Computed values

When In-site-doped In2O3 (Ia-3) with [Ge]/([Ge] + [In]) = 1.56% (4.8×10²⁰ cm⁻³) (ordered neutral dopants, site coordinated by 6 O, undoped-host r2SCAN lattice, point symmetry -3) is calculated with r2SCAN (remark: the same calculation in HSE06 missed its lab check; another form is close in energy, and other methods may prefer it), the spin–orbit coupling (SOC) correction to the optical mass for rigid-band filling of the pure host to the same electron density is 0.0 %.